Ti<sub>8</sub>GeBi<sub>2</sub> [C2/m, no. 12] / DFT (r2SCAN) / saturation magnetization 0.058 T / Fermi-level spin polarization -10 %